| formula | space group | functional | cohesive-energy deficit in the random-phase approximation (RPA) [eV per atom] |
|---|---|---|---|
| rhombohedral Sr3(AsO4)2 | R-3m, #166 | derived from diffusion Monte Carlo on cohesion (with LDA's fixed nodes) and from the RPA on formation and cohesion (on r²SCAN's orbitals) | 0.23 |